1. gaseous SnI, name: tin monoiodide: binary-encounter-Bethe (BEB) theory on Hartree-Fock orbitals with an ωB97M-V threshold (remark: this method missed its lab check) peak total electron-impact ionization cross section 10.6 Å²